We ran HSE06 on r2SCAN geometries on a Zn atom (neighbours O at 1.86 and 1.89 Å; nearest metal Ga at 2.79 Å; 1.39 Å from the defect) at an O vacancy with one H 3.9 Å away (charge 0; as H on metal; the missing O was bonded to 2 Ga and 1 Zn; the metals nearest to the vacant site are Zn at 1.4 Å, Ga at 1.9 Å, Ga at 2.3 Å, Zn at 3.1 Å and Zn at 3.7 Å) in a-InGaZnO (In:Ga:Zn = 1:3:2) (remark: a learned potential made the glass; this form is never the stable one in HSE06) and found that its local s spin magnetization inside the PAW sphere is 0.043 electrons, its p-projected spin density integrated over the atomic PAW sphere is 0.057 electrons and its net spin of d character in the atom's projector augmented-wave sphere is 0.016 electrons. We ran LAK on r2SCAN geometries on a Ga atom (neighbours O at 1.78, 1.85, 1.89 and 1.89 Å; nearest metal In at 3.09 Å; 2.41 Å from the defect) at an O vacancy (charge +1; the missing O was bonded to 1 In and 2 Ga; nearest metals In at 1.4 Å, Ga at 2.0 Å, Ga at 2.4 Å, In at 3.3 Å and Zn at 3.5 Å) in amorphous In-Ga-Zn oxide (In:Ga:Zn = 2:3:1) (remark: a learned potential made the glass; this form is never the stable one in HSE06) and found that its local s spin magnetization inside the PAW sphere is -0.001 electrons, its p-projected spin density integrated over the atomic PAW sphere is -0.002 electrons and its net spin of d character in the atom's projector augmented-wave sphere is 0.000 electrons. When an In atom (neighbours O at 2.10, 2.21, 2.27, 2.27, 2.27 and 2.43 Å; H at 2.31 Å; nearest metal Zn at 3.01 Å; 2.31 Å from the defect) at an O vacancy with one H 4.1 Å away (charge 0; as H on metal; the missing O was bonded to 2 In and 1 Zn; the metals nearest to the vacant site are In at 1.8 Å, In at 1.9 Å, Zn at 2.2 Å, Zn at 2.5 Å and In at 3.5 Å) in underdense amorphous InGaZnO4 of density 5.24 g/cm³ is calculated with LAK on r2SCAN geometries (remark: a learned potential made the glass; this form is never the stable one in HSE06), the local s spin magnetization inside the PAW sphere is 0.006 electrons, the p-projected spin density integrated over the atomic PAW sphere is 0.003 electrons and the net spin of d character in the atom's projector augmented-wave sphere is 0.001 electrons. When an H atom (neighbours Ga at 1.59 Å (which has 4 O); nearest O at 2.53 and 2.57 Å) at an O vacancy with one H 2.3 Å away (charge 0; as H on metal; the missing O was bonded to 3 Ga; the metals nearest to the vacant site are Ga at 1.6 Å, Ga at 1.7 Å, Ga at 1.9 Å, Zn at 3.2 Å and Ga at 3.3 Å) in amorphous Ga-Zn oxide (Ga:Zn = 5:1) is calculated with LAK on r2SCAN geometries (remark: a learned potential made the glass; this form is never the stable one in HSE06), the local s spin magnetization inside the PAW sphere is 0.004 electrons. When an In atom (neighbours O at 2.04, 2.08, 2.14, 2.20 and 2.27 Å; nearest metal Zn at 3.19 Å; 5.29 Å from the defect) at an O vacancy (charge +1; the missing O was bonded to 2 In and 2 Zn; nearest metals Zn at 2.1 Å, In at 2.1 Å, Zn at 2.2 Å, In at 2.3 Å and Ga at 3.7 Å) in a-InGaZnO (In:Ga:Zn = 5:1:6) is calculated with HSE06 on r2SCAN geometries (remark: a learned potential made the glass; the structure isn't a minimum in HSE06; it may ionize in a larger cell; this form is never the stable one in HSE06), the local s spin magnetization inside the PAW sphere is 0.003 electrons, the p-projected spin density integrated over the atomic PAW sphere is 0.001 electrons and the net spin of d character in the atom's projector augmented-wave sphere is 0.000 electrons. When an In atom (neighbours O at 2.14, 2.19, 2.23 and 2.42 Å; nearest metal Zn at 3.07 Å; 2.22 Å from the defect) with the most spin in its sphere at an O vacancy holding one H (charge 0; as H on metal; the missing O was bonded to 3 In; nearest metals In at 2.1 Å, In at 2.2 Å, In at 2.8 Å, In at 3.5 Å and Zn at 3.6 Å) in amorphous In-Zn-O with In:Zn = 1:5 is calculated with HSE06 on r2SCAN geometries (remark: a learned potential made the glass; it may ionize in a larger cell; this form is never the stable one in HSE06), the local s spin magnetization inside the PAW sphere is 0.234 electrons, the p-projected spin density integrated over the atomic PAW sphere is 0.077 electrons and the net spin of d character in the atom's projector augmented-wave sphere is 0.003 electrons. When an H atom (neighbours Zn at 1.63 Å (which has 2 O), Ga at 1.77 Å (4 O); nearest O at 2.38 and 2.54 Å) at an O vacancy with one H 2.1 Å away (charge 0; as H on metal; the missing O was bonded to 1 In, 1 Ga and 2 Zn; the metals nearest to the vacant site are Zn at 1.6 Å, Zn at 1.9 Å, In at 2.2 Å, Ga at 3.0 Å and Ga at 3.5 Å) in a-InGaZnO (In:Ga:Zn = 1:1:2) is calculated with HSE06 on r2SCAN geometries (remark: a learned potential made the glass; it may ionize in a larger cell; this form is never the stable one in HSE06), the local s spin magnetization inside the PAW sphere is 0.020 electrons. We ran HSE06 on r2SCAN geometries on an O atom (neighbours Ga at 1.92 Å (which has 4 O), Ga at 1.92 Å (4 O), Zn at 2.14 Å (4 O), Zn at 2.15 Å (5 O); 5.27 Å from the defect) at an O vacancy holding one H (charge 0; as H on metal; the missing O was bonded to 2 Ga and 1 Zn; nearest metals Ga at 1.9 Å, Ga at 2.0 Å, Zn at 3.4 Å, Ga at 3.7 Å and Ga at 3.7 Å) in amorphous Ga-Zn-O with Ga:Zn = 1:1 (remark: a learned potential made the glass; this form is never the stable one in HSE06) and found that its local s spin magnetization inside the PAW sphere is 0.009 electrons and its p-projected spin density integrated over the atomic PAW sphere is 0.036 electrons.